| Compound | System | Method | Remark | Nearest-neighbour I_ads–Al_surf distance [Å] | Nearest-neighbour I_ads–Rh_surf distance [Å] |
|---|---|---|---|---|---|
| atomic I adsorbed on Al/Rh-terminated RhAl(110) precovered with 8.9 O per nm² | 1.01 nm² cell | rev-vdW-DF2 | the surface itself rearranges; may include a further rebuilding of the surface | 2.69 | 3.01 |